Formula  System  Functional  Remark  Result
MoF₅ on the (321) surface of molybdenum  -  RPBE//rev-vdW-DF2  the same calculation in rev-vdW-DF2 missed its lab check on binding energies; some starts fell apart, so it may be short-lived  Gibbs free energy change on adsorption (harmonic) at 200 °C and 10 Pa -1.78 eV; Gibbs free energy change on adsorption (harmonic) at 300 °C and 10 Pa -1.48 eV; Gibbs free energy change on adsorption (harmonic) at 400 °C and 10 Pa -1.19 eV
the aqueous oxidation of the In-Sb bond of In(OH)2(H2O)-SbH2 (a cluster model of InSb) by H2O2  3 further explicit waters, etchant at 1 mol/L, an alternative to the lowest path found, multistep oxidation  PBE0-D3(BJ)/SMD//B3LYP-D4  this method missed its lab check; the metal has fewer neighbors than in many solids, so may react far more easily than its film; the metal may hold too few waters; ωB97M-V's barriers on metals are below measured ones  free energy of activation ΔG_act (25 °C, max. rise from reactants or any prior minimum) 101.3 kJ/mol
gas-phase ion-pair formation e⁻ + Ir(NMe2) → Ir⁻ + NMe2⁺ + e⁻  -  B2GP-PLYP-D3(BJ)//ωB97X-D3(BJ)  not checked against measurements; a ground state's spin is unsure; the ion is taken intact, though it has a lower isomer  minimum energy thermochemically required for the reaction at 0 K 10.25 eV
tungsten cluster containing 4 atoms, supported on copper(111)  lowest form found, unreacted with the surface  r²SCAN+rVV10  this method missed its lab check; rests on an intact structure that is metastable against reacting with the surface  energy released per atom when isolated adatoms aggregate into the cluster (positive if exothermic) 2.45 eV; E_detach (one atom to an isolated adatom) 3.07 eV; energy per atom relative to the bulk metal 2.76 eV; binding energy per atom relative to free atoms (positive = bound) 5.59 eV; binding energy relative to separate adsorbed clusters of 2 and 2 atoms (positive if bound) 3.91 eV
fragmentation of gaseous SnFI⁺ to SnI⁺ and a neutral F atom  -  ωB97M-V//ωB97X-D3(BJ)  not checked against measurements  dissociation energy at 0 K 2.87 eV
gaseous Ru(NH2)3  name: triamidoruthenium  ωB97M-V//ωB97X-D3(BJ)  a ground state's spin is unsure  E(cation//cation) − E(cation//neutral) -0.45 eV
conversion of SiO* to O* + Si* on a PtSi(011) slab with Si termination (bulk axes b < a < c)  -  harmonic transition-state theory on r²SCAN+rVV10//rev-vdW-DF2  the same calculation in rev-vdW-DF2 missed its lab check on barriers; the surface itself rearranges  log₁₀(k_−1/s⁻¹), reverse step, per site with θ = 1 for each reacting adsorbate, T = 300 °C 9.2
the gas-phase reaction WCl6 + SiH4 → WHCl5 + SiH3Cl  -  PBE0-D3(BJ)  not checked against measurements  enthalpy of reaction at 298 K -1.6 kJ/mol; entropy change of the reaction at 298 K and 1 bar 49 J/(mol K)
dried a-SiO₂ substrate with strained Si exposed at the surface and free OH at 1.4 groups/nm²  Ge2H6 adsorbed, 1.45 nm² cell  transition-state theory on r²SCAN+rVV10  not checked against measurements; one patch of a glass that a learned potential made; the slab has a lower form  Arrhenius activation energy for molecular desorption (250 °C) 0.41 eV; lg(A/s⁻¹) for desorption of the undissociated molecule, T = 250 °C 16.0; log10 of the first-order rate constant for molecular desorption in s⁻¹ at 150 °C 11.1; log10 of the first-order rate constant for molecular desorption in s⁻¹ at 250 °C 12.0; log10 of the first-order rate constant for molecular desorption in s⁻¹ at 350 °C 12.6; log10 of the first-order rate constant for molecular desorption in s⁻¹ at 450 °C 13.1
amorphous TiO2 with 4.1 OH per nm²  inhibitor layer of (dimethylamino)trimethylsilane (bound by SiMe3(NMe2) + H* → SiC3H9* + C2H7N), 1.46 nm² cell  r²SCAN+rVV10  this method missed its lab check on layers' densities and losses; one patch of a glass that a learned potential made  differential adsorption reaction energy per molecule, 0 → 0.7 molecules/nm² (negative = exothermic) -1.23 eV; differential adsorption reaction energy per molecule, 0.7 → 1.4 molecules/nm² (negative = exothermic) -0.96 eV; differential adsorption reaction energy per molecule, 1.4 → 2 molecules/nm² (negative = exothermic) -1.07 eV; differential adsorption reaction energy per molecule, 2 → 2.7 molecules/nm² (negative = exothermic) -0.75 eV; differential adsorption reaction energy per molecule, 2.7 → 3.4 molecules/nm² (negative = exothermic) -0.99 eV
Ga on In's site in free-standing monolayer InSe  -  hybrid DFT (HSE06)  the defect holds the carrier little better than the perfect sheet does; such values missed their lab check  (+2/+1) double donor level above the valence band -0.47 eV; (+2/+1) double donor level below the conduction band 2.74 eV; vacuum-aligned ε(+2/+1) -6.90 eV; (+1/0) donor level above the valence band -0.20 eV; donor ionization energy (+1/0) 2.47 eV; vacuum-aligned ε(+1/0) -6.64 eV
wz-ZnO with a cation-site Mg concentration of 33.3%  (0001) film at +2% biaxial strain, one quasi-random Zn32Mg16O48 cell, lowest unconstrained path found for polarization reversal in 48 formula units  DFT (LDA)  not checked against measurements  polarization reversal barrier 52.0 meV per formula unit
H-covered Si(110)  reaction AsH3(g) + H* → AsH2* + H2(g) (exchange with a surface group; the two bonds swap partners) at a surface Si atom, 1.25 nm² cell  ωB97M-V//r²SCAN+rVV10  not checked against measurements  adsorption energy of the reactant before it reacts (negative values mean binding) -0.18 eV; reaction energy after desorption of the gaseous product, relative to the separated reactants -0.32 eV; E_rxn with the gaseous product still adsorbed, relative to the separated reactants -0.38 eV; energy of desorption of the gaseous product 0.06 eV
β-Si₃N₄(0001) surface terminated with 6.0 NH₂ and 6.0 NH per nm²  band of the scissor of NH2 bonded to Hf and Si (3 modes per cell) at the reacting site before the step N-HfCl3* + NH3 → N-HfCl2(NH2)* + HCl (earlier: HfCl4 binds at N-H and loses Cl as HCl), 1.5 nm² cell  r²SCAN+rVV10  such values missed their lab check in r2SCAN+rVV10  harmonic wavenumber of the lowest mode in the band 1549 cm⁻¹; ν̃_harm of the band's highest-wavenumber component 1571 cm⁻¹
first transition state in the aqueous cleavage of the Si-Si bond of Si(SiH3)(SnH3)(OH)-SiH3 (a cluster model of SiGeSn) by HF2⁻  3 further explicit waters, etchant at 1 mol/L, associative path; at this point: Si-F forms  ωB97M-V/SMD//B3LYP-D4  -  Si–Si(leaving group) Wiberg bond index 0.95; IAO atomic charge at the Si centre 0.55 e; partial charge on the leaving silicon from intrinsic atomic orbital analysis 0.36 e; Si-F Wiberg bond order (forming bond) 0.14
magnesium-doped ZrO₂, monoclinic P21/c polymorph, 3.12% cation-site substitution, 1.56% of O sites vacant as compensation  clamped to the polar phase's (001) plane at -3% biaxial strain, in its own lowest orientation, one quasi-random Zr31MgO63 cell  DFT (PBEsol)  not checked against measurements  energy referenced to the polar Pca21 film -37.3 meV per formula unit